tantalum tungsten oxide (TaWO4) (space group Cmmm), N_O (next to 2 Ta and 1 W), substitution level 1/16 by GGA-PBEsol => energy of substitution 2.5 eV
BaPt2S3 (space group P41212), Y substituting for Ba, 1 in 4 by PET-OMat-S (machine-learned potential) => energy of substitution 1.1 eV
Ge3SiO8 (space group C2), Sb substituting for Ge (site 2 of 2), 1 in 6 by GGA-PBE (remark: doubtful: it includes the strain energy of another functional's geometry) => energy of substitution 2.7 eV
W2Mo2S7Te (space group P3m1), N_S (site 5 of 7), substitution level 1/21 by PET-OMat-S+D3(BJ) (machine-learned potential) => energy of substitution 1.9 eV
NiAs-type PtSb (space group P63/mmc), Ag_Pt, substitution level 1/16 by GGA-PBE => energy of substitution 1.0 eV
molybdenum cobalt boride (Mo3CoB3) (space group Cmcm), Mn_Co, substitution level 1/6 by GGA-PBEsol => energy of substitution 0.5 eV
tin platinum sulfide (Sn2PtS6) (space group P-3m1), As_S (site 1 of 3), substitution level 1/24 by PBE+D3(BJ) => energy of substitution 0.9 eV
HfZrSi2O8 (space group I-4m2), Ti_Si (site 1 of 2), substitution level 1/6 by GGA-PBE (remark: doubtful: it includes the strain energy of another functional's geometry) => energy of substitution 0.0 eV
magnesium monoxide (space group R-3m), N_O, biaxial ε∥ = -2.4% on (111), doping level 1/16 by GGA-PBE => energy of substitution 6.1 eV
Cd5HgS6 (space group Pm), Al substituting for Cd (site 1 of 5), 1 in 10 by GGA-PBEsol => energy of substitution -0.4 eV
tungsten molybdenum oxide (W3MoO12) (space group Pmm2), vanadium on the W site (site 2 of 2), substitution level 1/6 by rVV10 (remark: doubtful: it includes the strain energy of another functional's geometry) => energy of substitution 1.7 eV
CdPbSTe (space group R3m), Al substituting for Pb, 1 in 7 by GGA-PBEsol (remark: doubtful) => energy of substitution -0.2 eV
indium gallium aluminum arsenide (InGaAlAs3) (space group Cm), Pb_Ga (site 2 of 2), substitution level 1/6 by r²SCAN => energy of substitution 1.7 eV
lithium actinium mercury germanide (LiAc4HgGe2) (space group R-3m), Zn_Hg, substitution level 1/4 by r²SCAN => energy of substitution 0.4 eV
Ga4N3P (space group P3m1), Cd_Ga (site 2 of 4), substitution level 1/16 by r²SCAN => energy of substitution 1.1 eV
AgAl3 intermetallic (space group C2/m), Au_Ag, substitution level 1/9 by GGA-PBEsol => energy of substitution -0.5 eV
zirconium titanium nitride (ZrTiN2) (space group P4/mmm), Pb_Ti, substitution level 1/8 by GGA-PBEsol => energy of substitution 6.8 eV
R8 germanium, B_Ge (site 2 of 2), substitution level 1/32 by r²SCAN => energy of substitution 1.3 eV
ThSbTe (space group P4/nmm), Y_Th, substitution level 1/8 by r²SCAN => energy of substitution -0.5 eV
Ba2CaWO6 (space group I4/m), K substituting for Ba, 1 in 6 by r²SCAN+rVV10 => energy of substitution 4.8 eV
indium gallium aluminum antimonide (In2GaAlSb4) (space group Pmm2), Ge_Ga, substitution level 1/4 by PET-OMat-S+D3(BJ) (machine-learned potential) => energy of substitution 0.8 eV
zirconium pentatelluride (space group Cmcm), W_Zr, substitution level 1/6 by rev-vdW-DF2 => energy of substitution 3.9 eV
titanium aluminium carbide 312 (space group P63/mmc), Hf_Ti (3-fold site), substitution level 1/24 by GGA-PBEsol => energy of substitution 0.3 eV
barium aluminum arsenide (Ba3AlAs3) (space group Cmce), K_Ba (7-fold site), substitution level 1/12 by GGA-PBEsol => energy of substitution 1.9 eV
BaSrNBr (space group R3m), O substituting for N, 1 in 7 by PW91 (remark: doubtful: it includes the strain energy of another functional's geometry) => energy of substitution -2.7 eV
bcc indium metal, Cd_In, substitution level 1/32 by PET-MAD-S 1.6 (machine-learned potential) => energy of substitution 0.1 eV
zinc-blende boron monophosphide (space group F-43m), Ge_P, substitution level 1/27 by GGA-PBEsol (remark: doubtful) => energy of substitution 2.2 eV
cubic Laves phase NbCr2, Mo_Nb, substitution level 1/8 by LDA (remark: doubtful: it includes the strain energy of another functional's geometry) => energy of substitution 0.4 eV
MoCo2 intermetallic (space group I41/amd), W_Mo, biaxial ε∥ = -1.2% on (001), doping level 1/8 by MACE-MPA-0 (machine-learned potential) => energy of substitution -0.1 eV
cubic perovskite rubidium trifluorozincate (space group Pm-3m), Cd_Zn, substitution level 1/8 by PET-OMat-S (machine-learned potential) => energy of substitution 0.5 eV
Fe3Co2Ni intermetallic (space group P4/mmm), Pd_Ni, substitution level 1/4 by GGA-PBE => energy of substitution 0.1 eV
lithium titanium oxide (LiTiO2) (space group P4/mmm), N_O (next to 4 Li and 2 Ti), substitution level 1/16 by GGA-PBE => energy of substitution 3.2 eV